Simulation summary

Task: estimate the DFT-LDA result for Rh4BiP3S4 (#1) (P1 order with 42% unlike pairs) (remark: doubtful: it includes the strain energy of another functional's geometry).
Answer: ΔE relative to the R3 configuration -9.408 meV per atom

Task: estimate the GGA-PBEsol result for Li2SiWO6 (#148) (R-3 order with 0% unlike pairs).
Answer: ΔE relative to the R3 configuration 169.9 meV per atom

Q: What does GGA-PBEsol give for ScIn3S6 (#148)?
A: The ΔE relative to the R3 configuration is -10.13 meV per atom.

Task: estimate the MACE-MPA-0 (machine-learned potential) result for Ge2AlTaO6 (#148) (R-3 order with 0% unlike pairs) (remark: doubtful: it includes the strain energy of another functional's geometry).
Answer: ΔE relative to the R3 configuration 159.1 meV per atom

Q: What does r2SCAN+rVV10 give for SiGeSb2Se6 (#148) (R-3 order with 100% unlike pairs) (remark: doubtful: it includes the strain energy of another functional's geometry)?
A: The ΔE relative to the R3 configuration is 0.117 meV per atom.

Task: estimate the MACE-MPA-0 (machine-learned potential) result for Mo3IrPtAl3 (P3) (P3 order with 50% unlike pairs).
Answer: ΔE relative to the R3 configuration -3.859 meV per atom